DFT results

B3LYP-D4/C-PCM with no outer waters predicts that aqueous [Zn(HSO4)(H2O)5]⁺ (octahedral, singlet, ligand bound by 1 sulfuryl O, protonated at sulfuryl O; ligand, in any protonation state: sulfate) has a bond length from Zn to the ligand's sulfuryl O of 2.124 Å, a length of the shortest Zn–OH₂ bond of 2.104 Å and a longest Zn–water bond distance of 2.206 Å.